[DFT (PBEsol)] Ge transport along the Σ11 (113)/[1-10] symmetric tilt grain boundary in face-centred cubic Cu (remark: the same calculation in r2SCAN missed its lab check): activation energy including any defect formation (along [1-10]) = 1.33 eV, activation energy including any defect formation (along [33-2]) = 1.80 eV, activation energy in the easiest direction minus the bulk's = -0.55 eV, activation energy in the easiest direction minus the bulk's, plus the segregation energy = -0.70 eV
[RPBE] P diffusion along the coincidence interface of Rh(111) with N-terminated TiN(111), matched at 16:13 surface cells, rotated by 13.9°, TiN strained by -0.4% and -0.4% (remark: the same calculation in r2SCAN missed its lab check; an idealized interface): activation energy including any defect formation (along [-101]) = 1.19 eV, activation energy including any defect formation (along [1-21]) = 1.19 eV, activation energy in the easiest direction minus the bulk's = -0.71 eV, activation energy in the easiest direction minus the bulk's, plus the segregation energy = -1.83 eV
[DFT (r2SCAN)] S diffusion along the (10-13)[1-210] symmetric tilt grain boundary in hcp Ru (remark: this method missed its lab check): activation energy including any defect formation (along [1-210]) = 2.09 eV, activation energy including any defect formation (along [30-3-2]) = 3.52 eV, activation energy in the easiest direction minus the bulk's = -0.90 eV, activation energy in the easiest direction minus the bulk's, plus the segregation energy = -2.28 eV
[DFT (PBEsol)] F diffusion along the coincidence interface of Mo(110) with Ti-terminated TiN(111), surface cell ratio 14:13, misorientation 0.8°, ε1 = 0.2% and ε2 = -2.7% in TiN (remark: the same calculation in r2SCAN missed its lab check; an idealized interface): activation energy including any defect formation (along [-111]) = 1.36 eV, activation energy including any defect formation (along [1-12]) = 1.36 eV, activation energy in the easiest direction minus the bulk's = 0.70 eV, activation energy in the easiest direction minus the bulk's, plus the segregation energy = -2.12 eV
[DFT (r2SCAN)] aluminum diffusion in bulk face-centered cubic iridium (remark: this method missed its lab check): activation energy including any defect formation = 4.11 eV
[RPBE] Al diffusion along the Σ5(310)[001] symmetric tilt GB in bcc Mo (remark: the same calculation in r2SCAN missed its lab check): activation energy including any defect formation (along [001]) = 2.54 eV, activation energy including any defect formation (along [1-30]) = 2.54 eV, activation energy in the easiest direction minus the bulk's = -1.44 eV, activation energy in the easiest direction minus the bulk's, plus the segregation energy = -1.56 eV
[DFT (PBEsol)] B diffusion along the Σ3 (110) twist grain boundary in bcc W (remark: the same calculation in r2SCAN missed its lab check): activation energy including any defect formation (along [1-12]) = 1.95 eV, activation energy including any defect formation (along [1-1-1]) = 2.50 eV, activation energy in the easiest direction minus the bulk's = 0.35 eV, activation energy in the easiest direction minus the bulk's, plus the segregation energy = -1.23 eV
[DFT (r2SCAN)] S diffusion along the coherent interface of Ir(111) with Ru(0001), 1:1 lattice match, 0° rotation, strains of 0.5% and 0.5% in Ru (remark: this method missed its lab check; an idealized interface): activation energy including any defect formation (along [-101]) = 2.75 eV, activation energy including any defect formation (along [1-21]) = 2.75 eV, activation energy in the easiest direction minus the bulk's = 0.04 eV, activation energy in the easiest direction minus the bulk's, plus the segregation energy = -0.20 eV
[DFT (PBEsol)] O diffusion along the coincidence interface of Ir(111) with TiN(001), surface cell ratio 16:11, misorientation 4.3°, ε1 = 3.6% and ε2 = 0.3% in TiN (remark: the same calculation in r2SCAN missed its lab check; an idealized interface): activation energy including any defect formation (along [-101]) = 1.65 eV, activation energy including any defect formation (along [1-21]) = 1.65 eV, activation energy in the easiest direction minus the bulk's = -1.00 eV, activation energy in the easiest direction minus the bulk's, plus the segregation energy = -3.69 eV
[rev-vdW-DF2] O diffusion along the coincidence interface of Ir(111) with two sheets of graphene, lattice-matched at 13:16 surface cells with a 13.9° twist, mismatch strain of -0.5% and -0.5% taken up by graphene (remark: the same calculation in r2SCAN missed its lab check; an idealized interface): activation energy including any defect formation (along [-101]) = 0.72 eV, activation energy including any defect formation (along [1-21]) = 0.72 eV, activation energy in the easiest direction minus the bulk's = -1.82 eV, activation energy in the easiest direction minus the bulk's, plus the segregation energy = -5.38 eV
[DFT (PBEsol)] interphase-boundary diffusion of Ga along coincidence-matched Cu(111)/β-Si3N4(0001), surface cell ratio 9:1, misorientation 0°, ε1 = -0.3% and ε2 = -0.3% in Si3N4 (remark: the same calculation in r2SCAN missed its lab check; an idealized interface): activation energy including any defect formation (along [-101]) = 1.82 eV, activation energy including any defect formation (along [1-21]) = 1.82 eV, activation energy in the easiest direction minus the bulk's = -0.15 eV, activation energy in the easiest direction minus the bulk's, plus the segregation energy = -0.33 eV
[DFT (r2SCAN)] Ru diffusion within the Σ5 symmetric tilt grain boundary with (310) boundary plane and [001] tilt axis in fcc Rh (remark: this method missed its lab check; may depend on the cell's width): activation energy including any defect formation (along [1-30]) = 1.65 eV
[DFT (r2SCAN)] C diffusion along the coincidence interface of Cu(111) with N-terminated WC-type TaN(0001), matched at 4:3 surface cells, rotated by 30°, TaN strained by -0.6% and -0.6% (remark: this method missed its lab check; an idealized interface): activation energy including any defect formation (along [-101]) = 1.39 eV, activation energy including any defect formation (along [1-21]) = 1.39 eV, activation energy in the easiest direction minus the bulk's = 0.23 eV, activation energy in the easiest direction minus the bulk's, plus the segregation energy = -0.10 eV
[DFT (PBEsol)] Ti diffusion along the Σ3 (111)[1-10] symmetric tilt grain boundary in fcc Al (remark: the same calculation in r2SCAN missed its lab check): activation energy including any defect formation (along [1-10]) = 2.20 eV, activation energy including any defect formation (along [11-2]) = 2.20 eV, activation energy in the easiest direction minus the bulk's = -0.06 eV, activation energy in the easiest direction minus the bulk's, plus the segregation energy = -0.08 eV
[DFT (PBEsol)] diffusive transport of silver along the Cu(111)/TiN(111) coincidence interface (TiN terminated by N), surface cell ratio 4:3, misorientation 30°, ε1 = -2.4% and ε2 = -2.4% in TiN (remark: the same calculation in r2SCAN missed its lab check; an idealized interface): activation energy including any defect formation (along [-101]) = 1.29 eV, activation energy including any defect formation (along [1-21]) = 1.29 eV, activation energy in the easiest direction minus the bulk's = -0.63 eV, activation energy in the easiest direction minus the bulk's, plus the segregation energy = -0.68 eV
[DFT (PBEsol)] interphase-boundary diffusion of Ag along coincidence-matched Rh(111)/Al-terminated α-Al2O3(0001), surface cell ratio 3:1, misorientation 30°, ε1 = -2.2% and ε2 = -2.2% in Al2O3 (remark: the same calculation in r2SCAN missed its lab check; an idealized interface; the cell's two interfaces act on each other across the thin layer): activation energy including any defect formation (along [-101]) = 2.25 eV, activation energy including any defect formation (along [1-21]) = 2.25 eV, activation energy in the easiest direction minus the bulk's = -1.57 eV, activation energy in the easiest direction minus the bulk's, plus the segregation energy = -1.94 eV